First-principles data

Compound  Space group  Case  Method  Result
orthorhombic V5Pt  Cmmm  -  r2SCAN+SOC  average DOS within approximately ±0.4 eV of the Fermi level 0.813 states/eV per atom
orthorhombic ordered Ta0.5Nb0.5Pd  Pccm  superlattice, 2/2 stacking  HSE06  average DOS within approximately ±0.4 eV of the Fermi level 0.512 states/eV per atom
monoclinic ordered Ag2PbSe1.5S1.5  Cm  superlattice, 1/1 stacking  EV93  average DOS within approximately ±0.4 eV of the Fermi level 0.418 states/eV per atom
orthorhombic CuIrAl10  Pmmm  superlattice, 1/1 stacking  v2-sregTM  average DOS within approximately ±0.4 eV of the Fermi level 0.333 states/eV per atom
Ti3Ge  Cmcm  -  OFR2  average DOS within approximately ±0.4 eV of the Fermi level 0.948 states/eV per atom
trigonal MnSeS  P-3m1  superlattice, 4/4 stacking  mBEEF  average DOS within approximately ±0.4 eV of the Fermi level 0.219 states/eV per atom; electron spin polarization in an energy window around E_F 67.64 %; largest atomic spin magnetic moment 3.366 μ_B
beta-Cr2N  P-31m  -  r2SCAN  average DOS within approximately ±0.4 eV of the Fermi level 1.023 states/eV per atom
tetragonal Ti2CrWMn2  P4mm  superlattice, 1/1 stacking  HSE06  average DOS within approximately ±0.4 eV of the Fermi level 0.428 states/eV per atom; Voigt–Reuss–Hill shear modulus 126.7 GPa; Hill Young's modulus E_H 321.1 GPa; Poisson's ratio (Voigt–Reuss–Hill average) 0.267; longitudinal acoustic velocity (polycrystalline average) 6.565 km/s; isotropic aggregate V_S 3.700 km/s